Calculated properties

formula  symmetry  theory  ΔE_mix vs. P4/mmm CrPt2Ni and P4/mmm CrPt2Pd [meV atom⁻¹]  ν (Hill average)  longitudinal acoustic velocity (polycrystalline average) [km/s]  transverse acoustic velocity v_T in polycrystalline form [km/s]  Debye temperature from elastic constants [K]
Cr2Pt4NiPd intermetallic  I4/mmm  DFT-PBEsol  14.10  0.298  4.981  2.672  370.4